DFT results

cubic LiZrPtGa (#216) by rSCAN (remark: doubtful) => hole conductivity effective mass (directional harmonic mean) 0.727 m_e
monoclinic AgCuO (#11) by hybrid DFT (HSE06) => calculated minimum vertical band gap 1.630 eV
trigonal VSi₂C₃ (#156), at 6 GPa by LAK => near-Fermi-level density of states (DOS, window half-width ≈ 0.4 eV) 0.208 states/eV per atom
tetragonal YCr₂Si₂ (#139), +2% biaxial strain in the (001) plane by hybrid DFT (HSE06) => calculated band gap 0.00 eV